When the C_O–F_O center in bixbyite In₂O₃ (space group Ia3̄, cubic) (charge 0, spin 1/2, about C1 symmetry, nucleus: In with 5 O at 2.15 to 2.33 Å and 1 C at 2.21 Å, 2.21 Å from the atom with the most spin) is calculated with r²SCAN on HSE06 geometries (remark: this charge is never the stable one), the quadrupole coupling eQVzz/h of ¹¹⁵In is -157 MHz and the net spin on the atom (in its Voronoi cell) is 0.013 electrons.